Simulation summary

At the r2SCAN level, NiAs-type niobium monosulfide shows a density of 6.65 g/cm³, an energy above competing phases of 79 meV/atom, a cohesive energy of 5.77 eV/atom and a states at Fermi level of 0.68 per eV per atom.

At the r2SCAN+rVV10 level, WTi₃C₄ [R3̄m, no. 166] shows a bulk modulus of 297 GPa.

At the r2SCAN level, the (100) surface of Cu2HgSnTe2Se2 [C2] (remark: on (100), next to Cu and Te) shows a barrier to splitting gaseous H2 in r2SCAN of 1.76 eV, an energy of H2's fragments side by side in r2SCAN of 1.75 eV and a transition-state energy for splitting H2 in r2SCAN of 1.76 eV.

According to r2SCAN, the (010) surface of Ca2Ni9Ga [Cmmm] has a surface energy of 1.62 J/m2.

According to r2SCAN, the (0001) surface of TiCr2AlC2 [P63/mmc] has an adsorption energy of whole H2 in r2SCAN of -0.67 eV.

According to r2SCAN+rVV10, Sn₂CuPt [P3̄m1, no. 164] (remark: with most of the surface rearranged) has an elongation of the equilibrium shape of 1.15, a flatness of the equilibrium shape of 1, a share of the equilibrium shape on its main form of face of 31 %, a mean surface energy of the equilibrium shape of 1.272 J/m², a formation energy of a 5 nm particle of -0.146 eV per atom and a sphericity of the equilibrium shape of 0.95.

According to r2SCAN, AuBe5-type Ni₅Zr [F4̄3m, no. 216] has a largest atomic moment of 0.70 μB, a magnetisation of 0.25 T, a size of the spin polarisation at Fermi level of 61 % and a lead of parallel spins over the best other order of 63 meV per magnetic atom.

According to r2SCAN, the (001) surface of double perovskite RuLuSr₂O₆ (remark: may be polar) has a surface energy of 1.25 J/m2.